We ran PBEsol on HSE06 geometries on a B-for-Ga substitution adjacent to a Ga vacancy (B_Ga–V_Ga) in GaN (charge 0, spin 3/2, about C1 symmetry, nucleus: Ga with 4 N at 1.92 to 2.00 Å, 2.0 Å from the atom with the most spin) (remark: the isotropic part lacks core polarization) and found that its gallium-69 contact hyperfine constant is -28.1 MHz and its ⁶⁹Ga anisotropic hyperfine parameter b (A∥ = a + 2b) is 1.05 MHz.